Calculated properties

With r²SCAN+U+rVV10, we obtain for MnTlCs2Br6 (#225) an average Bader charge of Cs of 0.87 e, an average Bader charge of Tl of 0.84 e, an average Bader charge of Mn of 1.36 e and an average Bader charge of Br of -0.66 e.
Calculations on Ni9NbSb2 (#123) with r²SCAN yield an average Bader charge of Nb of 1.28 e, an average Bader charge of Ni of -0.19 e and an average Bader charge of Sb of 0.24 e.
Calculations on AgZr3C (#63) with r²SCAN yield an average Bader charge of Zr of 1.35 e, an average Bader charge of Ag of -1.75 e and an average Bader charge of C of -2.31 e.
Calculations on SnPd2Mg3 (#123) with r²SCAN yield an average Bader charge of Mg of 1.56 e, an average Bader charge of Pd of -1.83 e and an average Bader charge of Sn of -1.00 e.
Calculations on TiNb5Mo6 (Immm) with r²SCAN yield an average Bader charge of Ti of 1.17 e, an average Bader charge of Nb of 0.54 e and an average Bader charge of Mo of -0.64 e.
With r²SCAN+rVV10, we obtain for VTiSe2I2 (#44) an average Bader charge of Ti of 1.59 e, an average Bader charge of V of 1.31 e, an average Bader charge of Se of -0.92 e and an average Bader charge of I of -0.53 e.
Calculations on Pt2In3 (P-3m1) with r²SCAN yield an average Bader charge of Pt of -1.15 e and an average Bader charge of In of 0.77 e.
With r²SCAN, we obtain for RuNiLaB2 (#119) an average Bader charge of La of 1.57 e, an average Bader charge of Ni of -0.11 e, an average Bader charge of Ru of -0.43 e and an average Bader charge of B of -0.52 e.
Calculations on ScPd2Ga (P63/mmc) with r²SCAN yield an average Bader charge of Sc of 1.67 e, an average Bader charge of Pd of -0.99 e and an average Bader charge of Ga of 0.31 e.
Calculations on Mg2Pd3Si (R-3m) with r²SCAN yield an average Bader charge of Mg of 1.59 e, an average Bader charge of Pd of -1.16 e and an average Bader charge of Si of 0.29 e.
With r²SCAN, we obtain for Ra2SrRuO6 (Fm-3m) an average Bader charge of Ra of 1.63 e, an average Bader charge of Sr of 1.57 e, an average Bader charge of Ru of 2.27 e and an average Bader charge of O of -1.18 e.
With r²SCAN, we obtain for CdSr2O2Br2 (#12) an average Bader charge of Sr of 1.60 e, an average Bader charge of Cd of 1.10 e, an average Bader charge of O of -1.35 e and an average Bader charge of Br of -0.80 e.
Calculations on ZnSbF7 (#74) with r²SCAN yield an average Bader charge of Zn of 1.56 e, an average Bader charge of Sb of 3.40 e and an average Bader charge of F of -0.71 e.
Calculations on In3Pt2RhLa3 (#189) with r²SCAN yield an average Bader charge of La of 1.49 e, an average Bader charge of Rh of -1.21 e, an average Bader charge of Pt of -1.62 e and an average Bader charge of In of -0.01 e.
With r²SCAN+U+rVV10, we obtain for VRbSbI6 (#149) an average Bader charge of Rb of 0.83 e, an average Bader charge of V of 1.24 e, an average Bader charge of Sb of 1.08 e and an average Bader charge of I of -0.53 e.
Calculations on Sn4PdRh3 (#6) with r²SCAN yield an average Bader charge of Rh of -0.70 e, an average Bader charge of Pd of -0.59 e and an average Bader charge of Sn of 0.67 e.
Calculations on In2CuSc (#63) with r²SCAN yield an average Bader charge of Sc of 1.48 e, an average Bader charge of Cu of -0.74 e and an average Bader charge of In of -0.37 e.
Calculations on Ni2V2O7 (nickel pyrovanadate) (#14) with r²SCAN+U yield an average Bader charge of Ni of 1.42 e, an average Bader charge of V of 2.28 e and an average Bader charge of O of -1.06 e.
Calculations on CoS (cobalt(II) sulfide) (#12) with r²SCAN+rVV10 yield an average Bader charge of Co of 0.66 e and an average Bader charge of S of -0.66 e.
With r²SCAN, we obtain for MoW3Ta4 (#47) an average Bader charge of Ta of 0.67 e, an average Bader charge of W of -0.73 e and an average Bader charge of Mo of -0.48 e.
With r²SCAN, we obtain for Pd2ZrSc (#63) an average Bader charge of Sc of 1.59 e, an average Bader charge of Zr of 1.60 e and an average Bader charge of Pd of -1.60 e.
With r²SCAN, we obtain for Rh4Y3Ge13 (#223) an average Bader charge of Y of 1.72 e, an average Bader charge of Rh of -0.88 e and an average Bader charge of Ge of -0.13 e.
Calculations on BiSn2Ca5 (#140) with r²SCAN yield an average Bader charge of Ca of 1.31 e, an average Bader charge of Sn of -1.99 e and an average Bader charge of Bi of -2.23 e.
Calculations on Zn3Ce (#62) with r²SCAN yield an average Bader charge of Ce of 1.32 e and an average Bader charge of Zn of -0.44 e.
With r²SCAN, we obtain for Cr3GaS6 (#156) an average Bader charge of Ga of 1.33 e, an average Bader charge of Cr of 1.40 e and an average Bader charge of S of -0.92 e.
With r²SCAN, we obtain for RhNi2S4 (#74) an average Bader charge of Ni of 0.66 e, an average Bader charge of Rh of 0.60 e and an average Bader charge of S of -0.48 e.
With r²SCAN, we obtain for Ga2Pd8Ge (#71) an average Bader charge of Pd of -0.23 e, an average Bader charge of Ga of 0.66 e and an average Bader charge of Ge of 0.51 e.
With r²SCAN, we obtain for La3CoIn (Pm-3m) an average Bader charge of La of 1.03 e, an average Bader charge of Co of -1.23 e and an average Bader charge of In of -1.86 e.
Calculations on A15 IrCr3 with r²SCAN yield an average Bader charge of Cr of 0.62 e and an average Bader charge of Ir of -1.87 e.
With r²SCAN, we obtain for TlCsF2 (#12) an average Bader charge of Cs of 0.89 e, an average Bader charge of Tl of 0.78 e and an average Bader charge of F of -0.83 e.
Calculations on Cs4V2O19S4 (#2) with r²SCAN yield an average Bader charge of Cs of 0.94 e, an average Bader charge of V of 2.28 e, an average Bader charge of S of 4.02 e and an average Bader charge of O of -1.28 e.
With r²SCAN+rVV10, we obtain for LaInBi2 (P4/mmm) an average Bader charge of La of 1.41 e, an average Bader charge of In of -0.10 e and an average Bader charge of Bi of -0.65 e.